DFT results

Ta₃O₇F [No. 65], (131) facet, terminated by half a plane of OF over 2 O by DFT-r2SCAN -> energy of occupied surface states above the valence band maximum 0.35 eV, average surface stress (f_xx + f_yy)/2 (positive in tension) 1.2 N/m
Y₂Ni₂Ga [No. 71], (011) facet, terminated by Y over Ni by DFT-r2SCAN -> WF 2.90 eV
Ti3Al0.5In0.5C [Pm-3m], random alloy by DFT-r2SCAN -> mean nearest-neighbour Ti–Al distance 2.94 Å, mean nearest-neighbour Ti–In distance 3.00 Å
BaTiO₃ (barium titanate) [No. 20], (110) facet, terminated by BaO (out of Ba₂Ti₂O₂) over 2 O, BaTi₂O (out of Ba₂Ti₂O₂) and 4 O, from the bulk band edges by DFT-HSE06 -> electron affinity χ 1.48 eV [experiment: BaTiO3 (phase not stated): electron affinity = 3.82 eV (conduction band minimum relative to vacuum)]
3C-silicon carbide, Cr interstitial migration, q = +1, unpaired electrons: 5 by RPA+ on r²SCAN's orbitals (remark: this method missed its lab check) -> migration energy E_m for 3D transport 3.09 eV
pre-perovskite lead titanate [No. 87], H interstitial by DFT-HSE06 -> (0/+1) CTL above the VBM 3.05 eV, (0/+1) CTL below the CBM 0.46 eV, (−1/0) CTL above the VBM 3.20 eV, (−1/0) CTL below the CBM 0.32 eV
CaCuN [No. 131], N monovacancy by r²SCAN with HSE06 band edges -> (0/+1) CTL above the VBM 1.20 eV, (0/+1) CTL below the CBM 0.18 eV
Mn₂CoAl [No. 216], neutral Al monovacancy, Al-rich growth conditions by DFT-r2SCAN -> formation enthalpy 2.98 eV
LaMgPt [No. 189], (0001) facet, terminated by La₃Pt over Mg₃Pt₂ by DFT-r2SCAN -> WF 2.82 eV
NaDySe₂ [No. 166], interstitial Na by DD-RSH-CAM (remark: 4f levels left out) -> (0/+1) CTL above the VBM 3.06 eV, (0/+1) CTL below the CBM 0.04 eV
Sn₀.₅Fe₀.₅Pt₃ [No. 221], random alloy by DFT-r2SCAN -> enthalpy of formation -0.33 eV atom⁻¹
Ba₅Ti₂N₆ [No. 2], (001) facet, terminated by Ba over Ba and BaN, from the bulk band edges by DFT-r2SCAN (remark: The ionisation energy lies outside the usual range, so it may be wrong) -> electron affinity χ -0.54 eV
CaMg₂As₂ [No. 164], Ca antisite on the Mg site, at the allowed chemical potentials that minimize its formation energy by r²SCAN with HSE06 band edges -> formation energy with the Fermi level at midgap 0.48 eV
Ni₂AsTe₂ [No. 194] by r²SCAN+rVV10 -> monolayer thickness excluding van der Waals radii 5.18 Å, strain ε of the layer when freed from the bulk -1.2 %, layer-to-layer distance in the crystal 8.26 Å, shortest interlayer contact 3.85 Å
corundum-type Mg₄Ta₂O₉, substitutional F on the O site, Wyckoff 6f, x = 0.29, y = 0, z = 0.25, most favourable chemical potentials for this defect by r²SCAN with HSE06 band edges -> formation energy at the VBM for charge state +1 -3.57 eV, formation energy at the VBM for charge state 0 1.23 eV, formation energy at the VBM for charge state -1 7.16 eV
Ti₇TaC₈ [No. 225], (100) facet, terminated by Ti₄C₄ over Ti₃TaC₄ by DFT-r2SCAN -> WF 4.33 eV